Computed values

| crystal | symmetry | theory | result |
|---|---|---|---|
| monoclinic ScSbO4 | #12 | HSE06 | lowest optical phonon at the zone centre (negative if imaginary) 106.1 cm⁻¹ |
| tetragonal Pt4AuCu | #123 | PBEsol | volume 15 Å³ per atom |
| LaTaN2Se | P4mm | HSE06 | computed band gap 1.3 eV |
| monoclinic GaGe | #8 | r2SCAN | volume 21 Å³ per atom |